An ordered monolayer of the silanetriol C2H8O3Si (O-H* + R-Si(OH)3 → O-Si(OH)2R* + H2O, R = ethyl) on hydroxylated α-Al2O3(0001), with 15.3 bridging OH per nm² was studied in rev-vdW-DF2 (remark: not checked against measurements; the silanes aren't cross-linked; a small difference, which magnifies errors), where its energy change per molecule added on taking the packing density from 3.41 to 5.11 per nm² (negative if energy is released) equals 1.1 eV.
Within r2SCAN+rVV10 on rev-vdW-DF2 geometries, an ordered monolayer of the carboxylic acid C13H10O2 (R-COOH → RCOO* + H*, R = biphenyl-4-yl, H* on a surface anion) on bare monoclinic HfO2(-111) (remark: not checked against measurements; a small difference, which magnifies errors) is found to have an energy change per molecule added on taking the packing density from 2.29 to 4.58 per nm² (negative if energy is released) of -2.5 eV.
Within RPBE//r2SCAN+rVV10, an inhibitor layer of methanethiol (bound by MeSH → CH3S* + ½ H2) on bare (111) face of copper (1.48 nm² surface unit cell) (remark: r2SCAN+rVV10 missed its lab check on layers' densities and losses) is found to have a reaction energy per additional molecule on increasing the coverage from 0 to 0.7 nm⁻² of -0.29 eV, a reaction energy per additional molecule on increasing the coverage from 0.7 to 1.3 nm⁻² of -0.28 eV, a reaction energy per additional molecule on increasing the coverage from 1.3 to 2 nm⁻² of -0.32 eV, a reaction energy per additional molecule on increasing the coverage from 2 to 2.7 nm⁻² of -0.28 eV, a reaction energy per additional molecule on increasing the coverage from 2.7 to 3.4 nm⁻² of -0.14 eV and a reaction energy per additional molecule on increasing the coverage from 3.4 to 4 nm⁻² of -0.22 eV.
Within rev-vdW-DF2//r2SCAN+rVV10, an inhibitor layer of pivalic acid (bound by tBuCOOH + OH* → C5H9O2* + H2O) on amorphous SiO2 with 4.1×10¹⁴ OH/cm² (1.45 nm² surface unit cell) (remark: r2SCAN+rVV10 missed its lab check on layers' densities and losses; one patch of a glass that a learned potential made; the slab has a lower form) is found to have a reaction energy per additional molecule on increasing the coverage from 0 to 0.7 nm⁻² of -0.27 eV, a reaction energy per additional molecule on increasing the coverage from 0.7 to 1.4 nm⁻² of -0.06 eV, a reaction energy per additional molecule on increasing the coverage from 1.4 to 2.1 nm⁻² of 0.13 eV, a reaction energy per additional molecule on increasing the coverage from 2.1 to 2.8 nm⁻² of 0.20 eV and a reaction energy per additional molecule on increasing the coverage from 2.8 to 3.4 nm⁻² of 1.39 eV.
Within RPBE//r2SCAN+rVV10, an inhibitor layer of butanethiol (bound by BuSH → C4H9* + S* + ½ H2) on bare (110) face of tungsten (1.48 nm² surface unit cell) (remark: r2SCAN+rVV10 missed its lab check on layers' densities and losses; its electronic state is in doubt; the first product reacted further; this form may be reached only by further steps) is found to have a reaction energy per additional molecule on increasing the coverage from 2.7 to 3.4 nm⁻² of -1.01 eV.
Within RPBE//r2SCAN+rVV10, an inhibitor layer of (dimethylamino)trimethylsilane (bound by SiMe3(NMe2) → SiC5H14N* + ½ H2) on bare (110) face of molybdenum (1.54 nm² surface unit cell) (remark: r2SCAN+rVV10 missed its lab check on layers' densities and losses) is found to have a reaction energy per additional molecule on increasing the coverage from 0 to 0.7 nm⁻² of 0.32 eV, a reaction energy per additional molecule on increasing the coverage from 0.7 to 1.3 nm⁻² of 0.72 eV, a reaction energy per additional molecule on increasing the coverage from 1.3 to 2 nm⁻² of 0.80 eV and a reaction energy per additional molecule on increasing the coverage from 2 to 2.6 nm⁻² of 2.22 eV.
Within rev-vdW-DF2//r2SCAN+rVV10, an inhibitor layer of butylphosphonic acid (bound by BuPO3H2 → BuPO3H2*) on TiN(111) capped by 1 ML O in the next-layer N positions, with one in three O bearing H (1.62 nm² surface unit cell) (remark: r2SCAN+rVV10 missed its lab check on layers' densities and losses) is found to have a reaction energy per additional molecule on increasing the coverage from 3.7 to 4.3 nm⁻² of -1.88 eV, a reaction energy per additional molecule on increasing the coverage from 4.3 to 4.9 nm⁻² of -1.13 eV and a reaction energy per additional molecule on increasing the coverage from 4.9 to 5.5 nm⁻² of 0.21 eV.
Within RPBE//r2SCAN+rVV10, an inhibitor layer of butanethiol (bound by BuSH + OH* → C4H9S* + H2O) on Ru(0001) surface covered by disordered RuO2 with 3.8 OH/nm² (Ru native-oxide model) (1.57 nm² surface unit cell) (remark: r2SCAN+rVV10 missed its lab check on layers' densities and losses; its electronic state is in doubt; one patch of a glass that a learned potential made; sensitive to the site) is found to have a reaction energy per additional molecule on increasing the coverage from 0 to 0.6 nm⁻² of -0.68 eV, a reaction energy per additional molecule on increasing the coverage from 0.6 to 1.3 nm⁻² of -0.68 eV, a reaction energy per additional molecule on increasing the coverage from 1.3 to 1.9 nm⁻² of -0.32 eV, a reaction energy per additional molecule on increasing the coverage from 1.9 to 2.5 nm⁻² of -0.15 eV, a reaction energy per additional molecule on increasing the coverage from 2.5 to 3.2 nm⁻² of -0.50 eV and a reaction energy per additional molecule on increasing the coverage from 3.2 to 3.8 nm⁻² of 0.13 eV.